When TaNbW6S12Se4 (space group Imm2) is calculated with SG4 (remark: doubtful: it includes the strain energy of another functional's geometry), the energy of formation is -0.8 eV per atom.
When TiRhP (titanium rhodium phosphide) (space group P-62m) is calculated with r2SCAN (remark: doubtful: it includes the strain energy of another functional's geometry), the energy of formation is -1.2 eV per atom.
When Ni6Zn8Ga (space group R-3) is calculated with HSE06 (remark: doubtful: it includes the strain energy of another functional's geometry), the energy of formation is -0.1 eV per atom.
When Sc2CoSiGe (space group C2/m) is calculated with HSE06 (remark: doubtful: it includes the strain energy of another functional's geometry), the energy of formation is -0.8 eV per atom.
When Hf4Pd2Ag5Au (space group I4mm) is calculated with MACE-MPA-0 (machine-learned potential), the energy of formation is -0.3 eV per atom.
When Ca2AgGaSe4 (space group I-42m) is calculated with optB88-vdW (remark: doubtful: it includes the strain energy of another functional's geometry), the energy of formation is -1.1 eV per atom.
We ran MS-B86bl on SrPtSb (space group P-6m2) (remark: doubtful: it includes the strain energy of another functional's geometry) and found that its energy of formation is -1.0 eV per atom.
When NbCoGe (niobium cobalt germanide) (space group Pnma) is calculated with r2SCAN, the energy of formation is -0.4 eV per atom.
We ran HSE06 on Sc4CSeS2 (space group I4/mmm) and found that its energy of formation is -1.7 eV per atom.
When TiSn3S2Se6 (space group Cm) is calculated with PET-OMat-S (machine-learned potential) (remark: doubtful: it includes the strain energy of another functional's geometry), the energy of formation is -0.5 eV per atom.
We ran r2SCAN+SOC on LaAl intermetallic (space group Cmcm) and found that its energy of formation is -0.5 eV per atom.
We ran BLYP on MgAg2TeSe4 (space group Imma) (remark: doubtful: it includes the strain energy of another functional's geometry) and found that its energy of formation is -0.2 eV per atom.